compound & symmetry & system & theory & remark & result \\
\hline
Pd₂Si & P6̄2m & - & PBEsol + non-self-consistent spin-orbit coupling on rescaled r2SCAN geometries & not checked against measurements & bulk ballistic conductance per unit area along [12̄10] at 300 K 0.350 ×10¹⁵ S/m² \\
Cu(iPr-amd) adsorbed on Al-terminated θ-CuAl2(001) precovered with 6.6 CH3 per nm² & - & 1.83 nm² cell, iPr-amd: N,N'-diisopropylacetamidinate & optB88-vdW//rev-vdW-DF2 & the same calculation in rev-vdW-DF2 missed its lab check on clean surfaces; the surface itself rearranges; the layer rearranges into a higher form than its reference, and a lower one may exist & adsorption energy E_ads (negative = bound) -3.49 eV; E_ads − E_ads(clean surface), positive if weaker 0.94 eV \\
aqueous oxidation of the Si-Ge bond of SiH-Ge at a corner of a ten-atom cage cut from silicon and capped with H, as on a (111) face, with Si elsewhere (a cluster model of SiGe) by H2O2 & - & 3 extra explicit H2O, [etchant] = 1 M, multistep oxidation pathway & ωB97M-V/SMD//B3LYP-D4 & this method missed its lab check; in ωB97M-V/SMD it lies below a neighboring minimum, so is no barrier from that side & ΔG‡(TS1) relative to separated reactants (Si–O formation + 2 H transfers, 25 °C) 97.4 kJ mol⁻¹ \\
Ir & Fm3̄m & impurity-diffusion jump of one hafnium atom into a neighboring iridium vacancy, jump vector (0, 0.5, 0.5) in fractional coordinates, jump length 2.72 Å & RPBE & not checked against measurements & migration energy E_m 1.42 eV \\
*CH₃NC(CH₃)NCH + *O → *CH₃NC(CH₃)NC + *OH on Ru(101̄5) & - & - & r2SCAN+rVV10//rev-vdW-DF2 & the same calculation in rev-vdW-DF2 missed its lab check & activation energy relative to the separately adsorbed reactants 1.40 eV \\
gas-phase reaction AlCl2(NHMe) → AlHCl2 + HN=CH2 & - & - & CCSD(T)//PBE0-D3(BJ) & not checked against measurements & molar enthalpy of reaction, Δ_rH_m, at 298 K 194.9 kJ mol⁻¹ \\
ZnInGaO₄ & R3m & Ta_In center & DD-RSH-CAM & - & shortest Ta–O separation, defect charge +2 1.98 Å; Δr(Ta) from the lattice site, q = +2 0.05 Å \\
layered hexagonal Ga₀.₇₅Sc₀.₂₅N alloyed with Y (8.33% of the cation sublattice), flat layers imposed & - & σ = 0, single SQS configuration, Ga₃₂Sc₁₂Y₄N₄₈ & HSE06 on r2SCAN+rVV10 geometries & not checked against measurements & relative energy (wurtzite phase = 0) 226.1 meV per formula unit \\
an isolated pair of neutral V and Cu atoms & - & lowest electronic state found, head-on collision, by centre-of-mass energy & scalar-relativistic MP2 & not checked against measurements; less sure, as one determinant describes the pair poorly & r_min at 30 eV 1.175 Å \\
HfO₂:Ti (6.25 cat%) in the monoclinic P21/c phase & - & coherent with the (001) plane of the polar phase at -1% biaxial strain, in its own most stable orientation, one SQS supercell (Hf₃₀Ti₂O₆₄) & DFT (LDA) & not checked against measurements & energy above the polar Pca2_1 film -46.2 meV per formula unit \\
non-crystalline In-Zn oxide of metal composition In:Zn = 5:1 & - & O atom (bonded to 3 In and 1 Zn; 2.26 Å from the defect) at interstitial H (charge -1; as a hydroxyl; nearest metals In at 2.4 Å, In at 2.7 Å, In at 2.7 Å, In at 2.7 Å and In at 2.8 Å) & DFT-r2SCAN & not checked against measurements; a learned potential made the glass; it may ionize in a larger cell; metals trap two of the electrons, and in HSE06 such forms are almost never as stable as charge +1; without the cell's charged background, about 0.2 eV higher per unit of positive charge; with the core hole its sign may differ & initial-state O 1s core-level binding energy shift relative to the O average in the defect-free film -0.47 eV; initial-state O 1s core-level binding energy shift relative to the same atom in the defect-free structure 0.02 eV \\
one Mn atom on a free-standing trigonal-prismatic (1H) WSe₂ monolayer lacking one Se atom in the upper face and the Se atom directly beneath it & - & - & r2SCAN+rVV10 & this method missed its lab check & binding strength at the deepest site, measured from the isolated atom (positive if bound) 2.77 eV; energy at the penetration transition state, referenced to the free atom -0.01 eV; formation energy at the most stable site, referenced to bulk Mn 0.68 eV; saddle-point energy for Mn permeation through the sheet, relative to bulk Mn 3.45 eV; most favourable site energy, adatom on the perfect sheet taken as zero -2.26 eV; energy change from an adatom on the pristine sheet to the transition state for crossing the sheet 0.50 eV \\
α-cristobalite SiO₂(101) with a single-silanol density of 4.9 × 10^14 cm⁻² & - & etch step (*O)2(*S)SiF + HF(g) + H2O(g) → (*O)(*S)SiF2 + *OH + H2O(g) (HF breaking the Si-O back bond, with H2O as the proton's relay; S in place of one of the site's O neighbours), 1.63 nm² surface cell & transition-state theory on ωB97M-V//r2SCAN+rVV10 with a CCSD(T) cluster correction & r2SCAN+rVV10 missed its lab check on barriers; the products lie above the transition state & base-10 logarithm of the forward rate constant in s⁻¹ at 25 °C, with the adsorbed state as the initial state -10.2; base-10 logarithm of the forward rate constant in s⁻¹ at 250 °C, with the adsorbed state as the initial state -0.9; base-10 logarithm of the forward rate constant in s⁻¹ at 600 °C, with the adsorbed state as the initial state 4.0 \\
the reaction Mo(C6H6)(CO)3* → Mo(C6H6)(CO)2* + CO* on Mo(110) precovered with 11.4 O per nm² & - & 1.75 nm² cell & harmonic transition-state theory on rev-vdW-DF2 & this method missed its lab check on clean surfaces' barriers; the layer rearranges into a higher form than its reference, and a lower one may exist; the layer has a lower arrangement that the search missed & log10(k_1/s⁻¹), forward step, T = 200 °C 8.9; log10(k_1/s⁻¹), forward step, T = 300 °C 9.6; log10(k_1/s⁻¹), forward step, T = 400 °C 10.0; base-10 logarithm of the per-site reverse rate constant in s⁻¹ at 300 °C and unit coverages 0.5 \\
single-layer MoS₂ with 11.5 adsorbed H atoms per nm² & - & 1.40 nm² surface cell & HSE06//r2SCAN+rVV10 & a rebuilt layer, which a real surface needn't reach & highest occupied state of the slab relative to the vacuum level -4.83 eV; E_LUMO − E_vac of the slab -4.02 eV \\
isolated TiO₂(100) slab of 8 cation layers cleaved from bulk anatase (I41/amd) & - & under +2% biaxial strain, clean surfaces & r2SCAN+rVV10 & not checked against measurements & CN_eff (cation layer 1 from the surface, two-face average) 4.5; CN_eff (cation layer 2 from the surface, two-face average) 5.5; CN_eff (cation layer 3 from the surface, two-face average) 5.9; CN_eff (cation layer 4 from the surface, two-face average) 5.9 \\
free pair of neutral niobium and silver atoms & - & head-on impact, CM-frame energies, lowest electronic state obtained & scalar-relativistic LDA & not checked against measurements & r_min at 1000 eV 0.688 Å; r_min at 3000 eV 0.487 Å \\
GaN & - & Ti_Ga center, lowest formation energy configuration for each q & DD-r2SCAN & not checked against measurements & Ω_rel for q = +1 with E_F at the valence-band maximum 1.9 Å^3; trace of the relaxation volume tensor for q = +1, E_F at the CBM 7.9 Å^3; dE_f/dε_∥ ((001) biaxial strain, tension positive, charge state +1, E_F = E_VBM) -86 meV/%; dE_f/dε (uniaxial stress ∥ [100], tensile ε > 0, q = +1, E_F = E_VBM) -29 meV/% \\
gas-phase electron-impact dissociative ionization e + SO(OH) → S(OH)⁺ + O + 2e & - & - & CCSD(T)//ωB97X-D3(BJ) & not checked against measurements & thermochemical threshold at 0 K 14.32 eV \\
Ge & - & As_Ge–C_Ge center, defect charge -1, lattice constants taken from experiment & DFT-r2SCAN & such values missed their lab check; one k-point can split like atoms by about 0.3 eV & initial-state Ge 2p core-level shift (CLS) in binding energy vs. pristine bulk, mean over 3 atoms 2.6 Å from the defect centre -0.19 eV; initial-state Ge 2p core-level shift (CLS) in binding energy vs. pristine bulk, mean over 3 atoms 3.4 Å from the defect centre -0.09 eV; initial-state Ge 2p core-level shift (CLS) in binding energy vs. pristine bulk, mean over 5 atoms 3.9 Å from the defect centre -0.12 eV; initial-state Ge 2p core-level shift (CLS) in binding energy vs. pristine bulk, mean over 3 atoms 4.7 Å from the defect centre -0.38 eV; initial-state Ge 2p core-level shift (CLS) in binding energy vs. pristine bulk, mean over 2 atoms 4.9 Å from the defect centre -0.23 eV; initial-state Ge 2p core-level shift (CLS) in binding energy vs. pristine bulk, mean over 3 atoms 5.4 Å from the defect centre -0.25 eV \\
gaseous NBr2⁺ & - & singlet, cation of: nitrogen dibromide & B2GP-PLYP-D3(BJ)//ωB97X-D3(BJ) & - & ΔE_elec(triplet − singlet) 0.41 eV \\
SiGe & F4̄3m & knocked-on silicon atom, coordination 4 Ge, 144-atom box, 0 K, recoil angle ≈3° to [110] and 38° to a PKA-to-neighbor bond vector, impact parameter b = 0.2 Å for Si 3.9 Å ahead & r2SCAN molecular dynamics & not checked against measurements; from the kinematics of one head-on collision with a free atom & threshold H ion energy for any lasting displacement damage 147 eV; threshold He ion energy for any lasting displacement damage 45.1 eV; threshold B ion energy for any lasting displacement damage 24.5 eV; threshold F ion energy for any lasting displacement damage 20.5 eV; threshold Ar ion energy for any lasting displacement damage 20.3 eV; threshold As ion energy for any lasting displacement damage 24.8 eV \\
4H-SiC & - & Cl_C–Oᵢ center, 4H polytype, charge 0, spin 1/2, on the quasi-cubic site of C, about Cs symmetry, nucleus: Si with 3 C at 1.85 Å, 1 Cl at 2.21 Å and 2 Si at 2.59 Å, with the most spin & DFT-HSE06 & the isotropic part lacks core polarization & isotropic part of the ²⁹Si hyperfine tensor -177 MHz; ²⁹Si anisotropic HFCC A_aniso (A∥ = A_iso + 2A_aniso) -46.1 MHz \\
Ga₂O₃ (amorphous) & - & Ga atom (neighbours O at 1.90, 1.91 and 1.91 Å; H at 2.13 Å; nearest metal Ga at 2.96 Å; 1.97 Å from the defect) with the most spin in its sphere at an O vacancy holding one H (charge 0; as H on metal; the missing O was bonded to 3 Ga; nearest metals Ga at 1.8 Å, Ga at 2.0 Å, Ga at 2.2 Å, Ga at 3.2 Å and Ga at 3.3 Å) & DFT-r2SCAN & a learned potential made the glass; this form is never the stable one in HSE06 & s-orbital spin population in the atom's PAW sphere 0.227 electrons; on-site p spin magnetisation within the PAW radius 0.124 electrons; d-projected spin population within the atomic PAW sphere -0.004 electrons \\